Computed values

A neutral Ge-on-Ir antisite (site 2 of 3) in Y2Ir4GeSi3 (space group P-4m2) (30-atom cell) was studied in PBEsol, where its density of states N(E) averaged over approximately E<sub>F</sub> ± 0.4 eV equals 0.470 states/eV per atom.